Computed values

r²SCAN+rVV10 predicts that anatase TiO2 with 2 La for Ti and 1 O vacancy in 8 formula units (lowest arrangement found, stress-free, space group P1) (remark: not checked against measurements; the anatase cell is probably only metastable; the anatase cell is partly reconstructed) has an average bond length d$_{av}$ of Ti of 1.880 Å, a shortest bond distance involving titanium of 1.785 Å, an effective coordination number (ECoN) of Ti of 4.7, a maximum displacement d$_{max}$ of Ti from its ideal site of 0.98 Å, an average bond length d$_{av}$ of La of 2.434 Å and a shortest bond distance involving lanthanum of 2.341 Å.